First-principles data

Crystal & Symmetry & Functional & Minimum first-shell distance around Lu [Å] & Longest Lu–X distance (X = first-shell neighbor) [Å] \\
\hline
LuS$_{4}$Ta & C2/c & HSE06 & 2.681 & 2.869 \\